| formula | space group | theory | remark | energy relative to the composition-weighted average of Pb₂SnSeTe₂ and Pb₂SnSTe₂ in their P3m1 forms [meV atom⁻¹] |
|---|---|---|---|---|
| ordered Pb₂SnSe₀.₅S₀.₅Te₂ | #8 | SOGGA11-X | doubtful: it includes the strain energy of another functional's geometry | 0.784 |